When the initial uptake of RuO4 after the inhibitor 3-hexyne (100 Pa; a full layer wherever it stays) on bare Cu(111) surface versus a methylated amorphous SiO₂ surface used to model SiOCH, with 2.8 Si-CH₃ and 1.4 OH per nm² (under 10 Pa of precursor) is calculated with transition-state theory on optB88-vdW//r2SCAN+rVV10 (no better than guessing on published processes) (remark: r2SCAN+rVV10 missed its lab check on sticking probabilities; first steps on ideal surfaces, not a film's selectivity; one patch of a glass that a learned potential made; the slab may have a lower form; this approach missed its lab check on selectivity; uptake on Cu(111) may be too high; uptake on SiOCH may be too low), the log10[uptake rate on Cu(111) / uptake rate on SiOCH] at 150 °C is 12.0, the log10[uptake rate on Cu(111) / uptake rate on SiOCH] at 250 °C is 10.5 and the log10[uptake rate on Cu(111) / uptake rate on SiOCH] at 350 °C is 9.5.